Calculated properties

crystal, space group, theory, remark, energy of mixing from Pb3SnS2Se2 and Pb3SnTe2Se2 in the R-3m structure [meV/atom]
monoclinic Pb6Sn2Te3SSe4, "Cm, monoclinic", DFT-LDA, doubtful: it includes the strain energy of another functional's geometry, 15.55